- amorphous In-Ga-Zn oxide (In:Ga:Zn = 1:4:1), O atom (bonded to 3 Ga and 1 Zn; 3.63 Å from the defect) at an O vacancy (charge +2; the missing O was bonded to 1 In and 3 Ga; nearest metals Ga at 2.1 Å, Ga at 2.2 Å, Ga at 2.3 Å, In at 2.5 Å and Ga at 3.1 Å): HSE06 on r²SCAN geometries (remark: such values missed their lab check; a learned potential made the glass; includes a lasting rearrangement of the glass) C_Q(¹⁷O) 3.77 MHz
- amorphous indium gallium zinc oxide with an atomic ratio of In:Ga:Zn = 3:1:1, O atom (bonded to 3 In at 2.07 to 2.17 Å), defect-free, quenched sample 8: r2SCAN meta-GGA (remark: such values missed their lab check; a learned potential made the glass) C_Q(¹⁷O) 4.24 MHz, asymmetry ηQ of the quadrupole coupling tensor 0.60
- amorphous In-Ga-Zn oxide (In:Ga:Zn = 1:3:6), O atom (bonded to 2 In and 1 Zn; 2.59 Å from the defect) at an O vacancy with one H 2.4 Å away (charge -1; as H on metal; the missing O was bonded to 2 In, 1 Ga and 1 Zn; the metals nearest to the vacant site are In at 1.7 Å, Ga at 1.9 Å, Zn at 2.3 Å, In at 2.6 Å and Zn at 3.4 Å): r2SCAN meta-GGA (remark: such values missed their lab check; a learned potential made the glass; it may ionize in a larger cell; metals trap two of the electrons, and in HSE06 such forms are almost never as stable as charge +1) C_Q(¹⁷O) 4.17 MHz, asymmetry ηQ of the quadrupole coupling tensor 0.65
- amorphous indium gallium zinc oxide with an atomic ratio of In:Ga:Zn = 2:3:1, O atom (bonded to 1 In, 2 Ga and 1 Zn at 1.89 to 2.27 Å), defect-free, quenched sample 8: HSE06 on r²SCAN geometries (remark: such values missed their lab check; a learned potential made the glass) C_Q(¹⁷O) 3.76 MHz
- amorphous In-Ga oxide (In:Ga = 1:2), O atom (neighbours Ga at 1.84 Å (which has 4 O), Ga at 1.89 Å (5 O), Ga at 1.95 Å (4 O); 3.61 Å from the defect) at an O vacancy with one H 3.6 Å away (charge -1; as H on metal; the missing O was bonded to 1 In and 2 Ga; the metals nearest to the vacant site are In at 1.5 Å, Ga at 1.7 Å, In at 2.5 Å, Ga at 3.0 Å and Ga at 3.3 Å): HSE06 on r²SCAN geometries (remark: such values missed their lab check; a learned potential made the glass; metals trap two of the electrons, and in HSE06 such forms are almost never as stable as charge +1) C_Q(¹⁷O) 4.81 MHz, asymmetry ηQ of the quadrupole coupling tensor 0.82
- a-Ga-Zn-O (cation ratio Ga:Zn = 2:1), O atom (bonded to 2 Ga and 1 Zn at 1.84 to 1.90 Å), defect-free, quenched sample 7: r2SCAN meta-GGA (remark: such values missed their lab check; a learned potential made the glass) C_Q(¹⁷O) 5.39 MHz, asymmetry ηQ of the quadrupole coupling tensor 0.06
- a-Ga-Zn-O (cation ratio Ga:Zn = 1:1), O atom (bonded to 3 Ga; 3.54 Å from the defect) at an O vacancy (charge +2; the missing O was bonded to 2 Ga and 1 Zn; nearest metals Zn at 2.1 Å, Ga at 2.1 Å, Ga at 2.5 Å, Ga at 3.1 Å and Ga at 3.7 Å): r2SCAN meta-GGA (remark: such values missed their lab check; a learned potential made the glass; includes a lasting rearrangement of the glass) C_Q(¹⁷O) 4.25 MHz, asymmetry ηQ of the quadrupole coupling tensor 0.51
- a-In-Zn-O (cation ratio In:Zn = 1:5), O atom (bonded to 1 In and 3 Zn; 2.81 Å from the defect) at interstitial H (charge -1; as H on metal; nearest metals Zn at 1.6 Å, Zn at 1.8 Å, Zn at 2.2 Å, Zn at 3.3 Å and Zn at 3.3 Å): HSE06 on r²SCAN geometries (remark: such values missed their lab check; a learned potential made the glass; usually not the lowest form at this charge; includes a lasting rearrangement of the glass) C_Q(¹⁷O) -1.69 MHz
- amorphous indium gallium zinc oxide with an atomic ratio of In:Ga:Zn = 2:1:3, O atom (bonded to 2 In, 1 Ga and 1 Zn at 1.83 to 2.35 Å), defect-free, quenched sample 7: r2SCAN meta-GGA (remark: such values missed their lab check; a learned potential made the glass) C_Q(¹⁷O) -2.85 MHz, asymmetry ηQ of the quadrupole coupling tensor 0.60
- In2O3 (amorphous), O atom (bonded to 3 In; 2.78 Å from the defect) at interstitial H (charge -1; as a hydroxyl; nearest metals In at 2.6 Å, In at 2.7 Å, In at 2.7 Å, In at 2.9 Å and In at 2.9 Å): HSE06 on r²SCAN geometries (remark: such values missed their lab check; a learned potential made the glass; metals trap two of the electrons, and in HSE06 such forms are almost never as stable as charge +1; includes a lasting rearrangement of the glass) C_Q(¹⁷O) 2.50 MHz
- amorphous In-Ga oxide (In:Ga = 1:5), O atom (bonded to 1 In and 2 Ga at 1.83 to 2.10 Å), defect-free, quenched sample 4: r2SCAN meta-GGA (remark: such values missed their lab check; a learned potential made the glass) C_Q(¹⁷O) 5.72 MHz, asymmetry ηQ of the quadrupole coupling tensor 0.33
- InGaZnO4 quenched into the amorphous state at 3 K ps⁻¹, O atom (bonded to 2 In and 1 Zn; 3.94 Å from the defect) at an O vacancy (charge +2; the missing O was bonded to 3 Ga; nearest metals Ga at 1.6 Å, Ga at 2.1 Å, Ga at 2.7 Å, Ga at 2.7 Å and In at 3.2 Å): r2SCAN meta-GGA (remark: such values missed their lab check; a learned potential made the glass; includes a lasting rearrangement of the glass) C_Q(¹⁷O) 6.20 MHz, asymmetry ηQ of the quadrupole coupling tensor 0.30